First-principles data

Be2CaP2 (space group P-3m1, no. 164)
functional: PBEsol
polycrystalline shear modulus in the Voigt-Reuss-Hill approximation: 61.76 GPa
Young's modulus E in the Hill approximation: 149.4 GPa
elastic stiffness constant C11: 186.1 GPa
elastic stiffness constant C12: 34.97 GPa
elastic stiffness constant C13: 38.27 GPa

zinc-blende AlP (space group F-43m)
functional: PBEsol
Tr(κ_L)/3 at room temperature: 84.41 W m⁻¹ K⁻¹
average κ_L at room temperature (isotopically pure): 84.41 W m⁻¹ K⁻¹
measured: thermal conductivity = 92 W/(m K) (cubic)

B2PAs (space group P-4m2, no. 115), under an applied pressure of 8 GPa
functional: r²SCAN+D3(BJ)
V/N: 11.9 Å3/atom

PbB2HfSe6 (space group R-3, no. 148)
functional: MACE-MPA-0+D3(BJ) (machine-learned potential)
ΔH_f: -0.44 eV atom⁻¹